{"formula": "Fe2CoPd", "sg": "P4/mmm", "case": "Al substituting for Fe, 1 in 16", "xc": "PET-OMat-S (machine-learned potential)", "substitution energy E_sub [eV]": -1.46}
{"formula": "rhombohedral Mn2SSe", "sg": "No. 166", "case": "I substitutional on Se, sublattice concentration 1/7", "xc": "DFT-PBEsol", "substitution energy E_sub [eV]": 0.82}
{"formula": "monoclinic scandium(III) sulfide (Sc2S3)", "sg": "No. 12", "case": "Br substitutional on S (site 1 of 2), sublattice concentration 1/18", "xc": "PET-OMat-S (machine-learned potential)", "substitution energy E_sub [eV]": 0.16}
{"formula": "trigonal AlGa2Sb3", "sg": "No. 156", "case": "Si substitutional on Al, sublattice concentration 1/4", "xc": "DFT-PBE", "remark": "doubtful", "substitution energy E_sub [eV]": 1.16}
{"formula": "monoclinic lanthanum disulfide", "case": "P substitutional on S (next to 5 La), sublattice concentration 1/16", "xc": "DFT-PBEsol", "substitution energy E_sub [eV]": 2.89}
{"formula": "stishovite (SiO2)", "sg": "P42/mnm", "case": "Al substituting for Si, 1 in 8", "xc": "DFT (LDA)", "remark": "doubtful: it includes the strain energy of another functional's geometry", "substitution energy E_sub [eV]": 1.11}
{"formula": "tetragonal CuSnO2", "sg": "No. 99", "case": "In substitutional on Cu, sublattice concentration 1/8", "xc": "rVV10", "substitution energy E_sub [eV]": -1.70}
{"formula": "SnSi2Ge3", "sg": "P3m1", "case": "Ga substituting for Si (site 2 of 2), 1 in 8", "xc": "DFT-PBEsol", "remark": "doubtful: it includes the strain energy of another functional's geometry", "substitution energy E_sub [eV]": -0.17}
{"formula": "monoclinic Al4GaP5", "sg": "No. 8", "case": "Cd substitutional on Al (site 1 of 4), sublattice concentration 1/12", "xc": "LAK", "remark": "doubtful: it includes the strain energy of another functional's geometry", "substitution energy E_sub [eV]": 2.34}
{"formula": "tetragonal tin monoxide", "case": "Sb substitutional on Sn, sublattice concentration 1/16", "xc": "rev-vdW-DF2", "substitution energy E_sub [eV]": 1.12}
{"formula": "rhombohedral Al4AgCo", "sg": "No. 166", "case": "Pd substitutional on Co, sublattice concentration 1/4", "xc": "DFT-PBE", "substitution energy E_sub [eV]": -0.87}
{"formula": "trigonal Pt2SnSe6", "sg": "No. 164", "case": "Sb substitutional on Se (site 1 of 3), sublattice concentration 1/24", "xc": "DFT-PBE", "remark": "doubtful: it includes the strain energy of another functional's geometry", "substitution energy E_sub [eV]": 0.48}
{"formula": "monoclinic Ti3HfSi4", "sg": "No. 6", "case": "W substitutional on Hf, sublattice concentration 1/4", "xc": "DFT (r2SCAN)", "remark": "doubtful: it includes the strain energy of another functional's geometry", "substitution energy E_sub [eV]": 1.73}
{"formula": "tetragonal Ir2YSi2", "sg": "No. 139", "case": "Ge substitutional on Si, sublattice concentration 1/10", "xc": "DFT (r2SCAN)", "substitution energy E_sub [eV]": 0.83}
{"formula": "hexagonal rhodium monoboride", "case": "S substitutional on B, sublattice concentration 1/16", "xc": "MACE-MPA-0 (machine-learned potential)", "substitution energy E_sub [eV]": 1.71}
{"formula": "HfTa3C4", "sg": "Pm-3m", "case": "N substituting for C (next to 2 Hf and 4 Ta), 1 in 16", "xc": "DFT (r2SCAN)", "remark": "doubtful", "substitution energy E_sub [eV]": -1.37}
{"formula": "SnSi5C6", "sg": "P3m1", "case": "P substituting for Si (site 5 of 5), 1 in 15", "xc": "DFT-PBEsol", "remark": "doubtful: it includes the strain energy of another functional's geometry", "substitution energy E_sub [eV]": 2.01}
{"formula": "hexagonal Nb2VCN2", "sg": "No. 187", "case": "Sb substitutional on vanadium, sublattice concentration 1/4", "xc": "DFT (r2SCAN)", "substitution energy E_sub [eV]": 6.22}
{"formula": "orthorhombic MoW4Si10", "sg": "No. 69", "case": "Re substitutional on W (site 1 of 2), sublattice concentration 1/12", "xc": "DFT (r2SCAN)", "remark": "doubtful: it includes the strain energy of another functional's geometry", "substitution energy E_sub [eV]": 0.09}
{"formula": "α-MoSi2", "sg": "I4/mmm", "case": "As substituting for Si, 1 in 18", "xc": "DFT-PBE", "substitution energy E_sub [eV]": 1.08}
{"formula": "cubic gallium antimonide", "case": "Se substitutional on Sb, sublattice concentration 1/16", "xc": "DFT-PBEsol", "remark": "doubtful", "substitution energy E_sub [eV]": -0.03}
{"formula": "tetragonal Zn2SSe", "sg": "No. 115", "case": "Bi substitutional on Se, -0.8% (001) epitaxial strain, dopant fraction 1/8", "xc": "MACE-MPA-0 (machine-learned potential)", "substitution energy E_sub [eV]": 2.75}
{"formula": "rhombohedral AlZnScO4", "sg": "No. 160", "case": "Si substitutional on Al, sublattice concentration 1/4", "xc": "MACE-MPA-0 (machine-learned potential)", "substitution energy E_sub [eV]": 1.85}
{"formula": "WMoS3Te", "sg": "P3m1", "case": "Bi substituting for Te, 1 in 4", "xc": "r2SCAN+rVV10", "remark": "doubtful: it includes the strain energy of another functional's geometry", "substitution energy E_sub [eV]": 1.29}